Simulation summary

With RPBE, we obtain for Co2Ge (dicobalt germanide) [Pnma] (compare: mixture) a volume in RPBE of 11.93 Å³ per atom, a formation energy in RPBE of -0.091 eV per atom and a largest moment on an atom in RPBE of 0.93 μB.
Calculations on LaMnRhSi2 [I-4m2] with r²SCAN yield a largest atomic moment of 3.39 μB, a magnetisation of 0.00 T, a size of the spin polarisation at Fermi level of 0.00 % and a lead of parallel spins over the best other order of -64 meV per magnetic atom.
Calculations on Rb3AuGe4 [Pmmn] with r²SCAN yield an electronic permittivity by r2SCAN of 8.09.
With HSE06 under pressure (with r²SCAN's cells and pressures), we obtain for Sr2ZnN2 [I4/mmm] a least direct HSE06 gap's slope with the logarithm of the volume of -1.53 eV.
Calculations on ScVO3 [Ibca] with HSE yield a calculated least direct gap of 2.54 eV, a density of 4.32 g/cm³ and an energy above competing phases of 11 meV/atom.
Calculations on CaAl12Si4O27 [P-3] with diffusion Monte Carlo on cohesion (with LDA's fixed nodes) yield a cohesive energy by diffusion Monte Carlo of 6.43 eV per atom.
With r²SCAN, we obtain for SrZrSe3 (strontium zirconium selenide) [Pnma] a net magnetic moment of 0.0 μB/atom.
Calculations on LaBi3S6 [P21/m] with HSE06, with r²SCAN's spin-orbit correction yield a calculated band gap in the cell of 1.35 eV.
With HSE, we obtain for ZnNi9O10 [P-1] a static dielectric constant of 13.
Calculations on NaHgPO4 [Cmcm] with HSE yield a calculated band gap of 3.3 eV.
Calculations on tetragonal copper(II) chromite [I41/amd] (transition: Curie) with HSE06 fit to orders yield a Curie-Weiss temperature by the fit to orders in HSE06 of -294 K. Experiment gives CuCr2O4 (spinel) a Curie-Weiss temperature of -600 K.
With r²SCAN, we obtain for CaPd3Si2 [C2/m] a volume of 17 Å³/atom.
With r²SCAN, we obtain for Hg2CdTe2Se [Imm2] a shear modulus of 14 GPa and a Young's modulus of 38 GPa.
Calculations on Mg17Al12 [I-43m] with r²SCAN yield a shear modulus of 28 GPa and a Young's modulus of 71 GPa. Measurements on it find a Young's modulus of 71.9 GPa.
With r²SCAN with spin-orbit coupling in second variation, we obtain for Fe7Ga [I4/mmm] an orbital moment of the most magnetic atom in r2SCAN of 0.045 μB.
Calculations on the (112) surface of Fe3Co4 [I4/mmm] with r²SCAN yield a surface energy of 2.9 J/m2.